First-principles data

At the DD-PBE0 level, an O vacancy holding one H in amorphous In-Zn oxide (In:Zn = 1:3) (remark: a learned potential made the glass; not checked against measurements; leaves out levels buried in the valence band; some of its traps are shallow in r2SCAN, and may ionise in a larger cell) shows a σ of the occupied KS defect level over sites, charge -1 of 0.28 eV.
According to HISS, interstitial H in non-crystalline In-Ga oxide of metal ratio In:Ga = 1:2 (remark: a learned potential made the glass; not checked against measurements; leaves out levels buried in the valence band; some of its traps are shallow in r2SCAN, and may ionise in a larger cell) has a standard deviation over sites of the filled Kohn-Sham defect level (charge -1, as a hydroxyl beside two trapped electrons) of 0.48 eV.
According to DD-PBE0, interstitial H in amorphous In-Ga-Zn oxide (In:Ga:Zn = 5:1:6) (remark: a learned potential made the glass; not checked against measurements; leaves out levels buried in the valence band; some of its traps are shallow in r2SCAN, and may ionise in a larger cell) has a standard deviation over sites of the filled Kohn-Sham defect level (charge -1, as a hydroxyl beside two trapped electrons) of 0.33 eV.
At the HSE06 (relaxed in HSE06) level, an O vacancy holding one H in amorphous Ga-Zn oxide (Ga:Zn = 1:2) (remark: a learned potential made the glass; not checked against measurements; leaves out levels buried in the valence band; some of its traps are shallow in r2SCAN, and may ionise in a larger cell) shows a σ of the occupied KS defect level over sites, charge -1 of 0.38 eV.
At the r²SCAN level, oxygen vacancy (V_O) in amorphous indium gallium zinc oxide with In:Ga:Zn = 4:2:3 (remark: a learned potential made the glass; probably too shallow; leaves out levels buried in the valence band; some of its traps are shallow in r2SCAN, and may ionise in a larger cell) shows a σ of the occupied KS defect level over sites, charge 0 of 0.29 eV.
According to HISS, interstitial H in amorphous In-Ga-Zn oxide (In:Ga:Zn = 3:2:1) (remark: a learned potential made the glass; not checked against measurements; leaves out levels buried in the valence band; some of its traps are shallow in r2SCAN, and may ionise in a larger cell) has a standard deviation over sites of the filled Kohn-Sham defect level (charge -1, as a hydroxyl beside two trapped electrons) of 0.46 eV.
According to HISS, an O vacancy capturing one H in amorphous Ga-Zn-O (Ga:Zn = 2:1) (remark: a learned potential made the glass; not checked against measurements; leaves out levels buried in the valence band; some of its traps are shallow in r2SCAN, and may ionise in a larger cell) has a σ of the occupied KS defect level over sites, charge -1 of 0.42 eV.
According to DD-PBE0, an O vacancy occupied by a single H atom in amorphous In-Ga-Zn-O (In:Ga:Zn = 1:3:6) (remark: a learned potential made the glass; not checked against measurements; leaves out levels buried in the valence band; some of its traps are shallow in r2SCAN, and may ionise in a larger cell) has a σ of the occupied KS defect level over sites, charge -1 of 0.48 eV.
At the HSE06 level, H_i in a-In-Ga-Zn-O (In:Ga:Zn = 3:1:2) (remark: a learned potential made the glass; not checked against measurements; leaves out levels buried in the valence band; some of its traps are shallow in r2SCAN, and may ionise in a larger cell) shows a standard deviation over sites of the filled Kohn-Sham defect level (charge -1, as a hydroxyl beside two trapped electrons) of 0.36 eV.